near-interface Ge dangling bond with two Si and one Ge back-bonds at SiO2 on strain-relaxed Si0.25Ge0.75(001), 0.9 Å into the Si0.25Ge0.75 from interface 1, total charge +1, reaction: Ge-H + H in a bond of the channel → bare Ge + H2
functional: r²SCAN
remark: one path at one site in one model; the same calculation in HSE06 missed its lab check
energy of the reaction's starting state measured from an isolated uncharged dangling bond, H2 in vacuum and a hole at the Si0.25Ge0.75 valence-band top: -0.12 eV
E_TS relative to isolated DB⁰ + H2(g) + h⁺ at the Si0.25Ge0.75 VBM: 0.82 eV
relative energy of the final state (zero = isolated neutral dangling bond + H2 gas + hole at E_V of Si0.25Ge0.75): 0.57 eV